DFT results

## HfC (Fm-3m), dissolved Ni, rich limits set by the pure elements or spontaneous vacancies, ignoring other compounds
RPBE on r2SCAN geometries results
remark: not checked against measurements
activation energy for interstitial diffusion at equilibrium under Hf-rich conditions, referenced to the most stable site: 3.90 eV
activation energy for interstitial diffusion at equilibrium under C-rich conditions, referenced to the most stable site: 2.78 eV